Computed values

Formula & System & Theory & Remark & Change in apparent activation energy relative to the clean surface, both measured from the gas phase [eV] \\
\hline
the reaction CH3CH2I* → CH3CHI* + H* on Ru(0001) precovered with 1.3 dmpd per nm² & 1.59 nm² cell, dmpd: 2,4-dimethylpentadienyl & rev-vdW-DF2 & this method missed its lab check on clean surfaces' barriers; only an estimate, as no saddle converged; the clean surface's cell may differ in width; the clean surface's value is doubtful; further bonds break past the saddle & 0.92 \\
reaction Ir(C2H4)2(Cp)* → Ir(cyclo[CCHCHCHCH])(C2H4)2* + H* on Ir(211) precovered with 7.7 NH per nm² & 1.82 nm² cell & optB88-vdW//rev-vdW-DF2 & the same calculation in rev-vdW-DF2 missed its lab check on clean surfaces' barriers; it binds differently on the clean surface & 3.05 \\
elementary step HCOOH* → HCO* + OH* on the Rh(211) surface precovered by acetylacetonate (1.7 per nm²) & 1.78 nm² cell, acac: acetylacetonate & optB88-vdW//rev-vdW-DF2 & the same calculation in rev-vdW-DF2 missed its lab check on clean surfaces' barriers; the clean surface's cell may differ in width & -0.13 \\